Computed values

* a-Al2O3 slab with 7.2 surface OH per nm², reaction MoCl5 → MoCl4* + Cl* at a full inhibitor layer of methanesulfonic acid (bound by MeSO3H + OH* → CH3SO3* + H2O; 3.6 per nm²), supercell area of 1.11 nm²: HSE06-D3(BJ)//r²SCAN+rVV10 (remark: not checked against measurements; one patch of a glass that a learned potential made; the slab has a lower form) TS energy relative to separated reactants 1.58 eV, activation barrier relative to the adsorbed state 2.80 eV, E_TS(inhibited) − E_TS(uninhibited), each at its best site 3.54 eV
* clean Ru(0001) surface, reaction [C6H17N2Si]* + RuCp2 → C5H5* + [C6H17N2Si]Ru(C5H5)* (RuCp2 = bis(cyclopentadienyl)ruthenium) at a full inhibitor layer of bis(dimethylamino)dimethylsilane (bound by SiMe2(NMe2)2 → SiC6H17N2* + ½ H2; 1.9 per nm²), less one molecule per cell,, supercell area of 1.57 nm²: optB88-vdW//r²SCAN+rVV10 (remark: not checked against measurements; from a constrained structure, not a true saddle) TS energy relative to separated reactants 0.63 eV, activation barrier relative to the adsorbed state 1.79 eV
* pristine (100) surface of TiN, reaction [C6H4N3]* + MoCl5 → Cl* + [C6H4N3]MoCl4* at a full inhibitor layer of benzotriazole (bound by benzotriazole → C6H4N3* + ½ H2; 5.0 per nm²), supercell area of 1.78 nm²: optB88-vdW//r²SCAN+rVV10 (remark: not checked against measurements; a structure isn't fully relaxed; from a constrained structure, not a true saddle) TS energy relative to separated reactants 5.45 eV
* clean Mo(110) surface, reaction Ru(tmm)(CO)3 → C7H5O3Ru* + H* (by C-H scission; Ru(tmm)(CO)3 = tricarbonyl(trimethylenemethane)ruthenium) at a full inhibitor layer of acetic acid (bound by AcOH → C2H3O* + O* + ½ H2; 3.9 per nm²), less one molecule per cell,, supercell area of 1.54 nm²: r²SCAN+rVV10 (remark: not checked against measurements) TS energy relative to separated reactants 0.33 eV, activation barrier relative to the adsorbed state 0.97 eV, E_TS(inhibited) − E_TS(uninhibited), each at its best site 5.52 eV
* clean Cu(111) surface, reaction HfCp(NMe2)3 → C11H22HfN3* + H* (by C-H scission; HfCp(NMe2)3 = (cyclopentadienyl)tris(dimethylamido)hafnium) at a full inhibitor layer of trichloro(propyl)silane (bound by Si(nPr)Cl3 → SiC3H7Cl2* + Cl*; 2.0 per nm²), supercell area of 1.48 nm²: rev-vdW-DF2//r²SCAN+rVV10 (remark: not checked against measurements; the inhibitors move aside, over an unknown barrier) TS energy relative to separated reactants 0.12 eV, activation barrier relative to the adsorbed state 0.87 eV, E_TS(inhibited) − E_TS(uninhibited), each at its best site 0.47 eV
* a-HfO2 slab with 6.7 surface OH per nm², reaction Ru(tmm)(CO)3 → Ru(tmm)(CO)2* + CO (Ru(tmm)(CO)3 = tricarbonyl(trimethylenemethane)ruthenium) at a full inhibitor layer of bis(dimethylamino)dimethylsilane (bound by SiMe2(NMe2)2 + H* → SiC4H12N* + C2H7N; 1.7 per nm²), less one molecule per cell,, supercell area of 1.19 nm²: optB88-vdW//r²SCAN+rVV10 (remark: not checked against measurements; a spectator ligand has slipped on or left its metal; one patch of a glass that a learned potential made) TS energy relative to separated reactants 0.62 eV, activation barrier relative to the adsorbed state 1.67 eV, E_TS(inhibited) − E_TS(uninhibited), each at its best site 0.05 eV
* a-SiO2 slab with 4.1 surface OH per nm², reaction [C11H19O2]* + Hf(NMe2)4 → NMe2* + [C11H19O2]Hf(NMe2)3 (Hf(NMe2)4 = tetrakis(dimethylamido)hafnium) at a full inhibitor layer of 2,2,6,6-tetramethyl-3,5-heptanedione (enol) (bound by Hthd + OH* → C11H19O2* + H2O; 1.4 per nm²), supercell area of 1.45 nm²: ωB97M-V//r²SCAN+rVV10 (remark: not checked against measurements; a higher saddle may lie on the way; one patch of a glass that a learned potential made; the reference layer relaxed to a lower form; the slab has a lower form) TS energy relative to separated reactants 2.12 eV, activation barrier relative to the adsorbed state 3.13 eV
* hydrogenated amorphous silicon (a-Si:H) containing 10% hydrogen (H12Si108 supercell), reaction Si-H + H2O → Si-OH + H2 of one molecule with one Si-H bond, on average for 3 bonds taken as representative: PBE0-D3(BJ) on r²SCAN+rVV10 geometries (remark: barely checked against measurements; a learned potential made the glass; some cells of the glass have a lower form; probably about 0.2 eV too low, to judge by coupled cluster on molecules) reaction barrier measured from the free molecule and the empty glass 1.54 eV
* NH2/NH-terminated amorphous Si3N4 (4.3 NH2/nm², 4.3 NH/nm²), reaction [C2H3O2]* + Hf(MeCp)2Me(OMe) → Me* + [C2H3O2]Hf(MeCp)2(OMe) (Hf(MeCp)2Me(OMe) = methoxo(methyl)bis(methylcyclopentadienyl)hafnium) at a full inhibitor layer of acetic acid (bound by AcOH + NH2* → C2H3O2* + NH3; 4.3 per nm²), supercell area of 1.16 nm²: optB88-vdW//r²SCAN+rVV10 (remark: not checked against measurements; an unconfirmed saddle; its edge-sharing tetrahedra may be unusually reactive; one patch of a glass that a learned potential made; the slab has a lower form) TS energy relative to separated reactants 1.83 eV, activation barrier relative to the adsorbed state 2.94 eV
* clean W(110) surface, reaction MoCl5 → MoCl4* + Cl* at a full inhibitor layer of pyridine (bound by pyridine → C5H4N* + ½ H2; 4.7 per nm²), supercell area of 1.48 nm²: rev-vdW-DF2//r²SCAN+rVV10 (remark: not checked against measurements; the inhibitors move aside, over an unknown barrier; the top may be a constrained point on the way into the layer) TS energy relative to separated reactants -0.84 eV, E_TS(inhibited) − E_TS(uninhibited), each at its best site 5.30 eV
* clean Co(0001) surface, reaction [C5H14NSi]* + HfCl4 → Cl* + [C5H14NSi]HfCl3* at a full inhibitor layer of (dimethylamino)trimethylsilane (bound by SiMe3(NMe2) → SiC5H14N* + ½ H2; 2.0 per nm²), supercell area of 1.47 nm²: r²SCAN+rVV10 (remark: not checked against measurements; the top may be a constrained point on the way into the layer) TS energy relative to separated reactants -0.51 eV
* amorphous hydrogenated silicon carbonitride (a-SiCN:H) containing 39 at.% hydrogen (Si36N22C28H54 model), reaction Si-H + NH3 → Si-NH2 + H2 of one molecule with one Si-H bond, on average for 3 bonds taken as representative: r²SCAN+rVV10 (remark: barely checked against measurements; the glass is a bond-switching model; probably about 0.2 eV too low, to judge by coupled cluster on molecules; at some sites it includes a lasting rearrangement of the glass) reaction barrier measured from the free molecule and the empty glass 1.71 eV
* glassy AlN, reaction Al-N + NH3 → Al-NH2 + H-N of one molecule with one Al-N bond, at one 1.86 Å bond picked for a low product, with the attacked Al bonded to 4 N, and the leaving N to 4 Al at angles of 94°, 101° and 139° to the bond: PBE0-D3(BJ) on r²SCAN+rVV10 geometries (remark: barely checked against measurements; a learned potential made the glass; other bonds change too; probably about 0.2 eV too low, to judge by coupled cluster on molecules; the search is unsure in glasses with a metal; the attacked bond doesn't fully break; includes a lasting rearrangement of the glass) reaction barrier measured from the free molecule and the empty glass 0.42 eV
* porous low-k organosilicate glass (SiCOH) with two methyl groups per three Si atoms (simulated as Si27C18O45H54), reaction Si-O + H2 → Si-H + H-O of one molecule with one Si-O bond, on average for 3 bonds taken as representative: rev-vdW-DF2 on r²SCAN+rVV10 geometries (remark: barely checked against measurements; the glass is a bond-switching model; probably about 0.2 eV too low, to judge by coupled cluster on molecules) reaction barrier measured from the free molecule and the empty glass 2.63 eV, barrier height from the molecule's lowest-energy configuration adjacent to the bond 2.72 eV
* amorphous SiOCN with 11 at.% H (Si40O40N18C10H14 model), reaction Si-C + H2 → Si-H + H-C of one molecule with one Si-C bond, on average for 3 bonds taken as representative: rev-vdW-DF2 on r²SCAN+rVV10 geometries (remark: barely checked against measurements; the glass is a bond-switching model; probably about 0.2 eV too low, to judge by coupled cluster on molecules) reaction barrier measured from the free molecule and the empty glass 3.05 eV, barrier height from the molecule's lowest-energy configuration adjacent to the bond 2.56 eV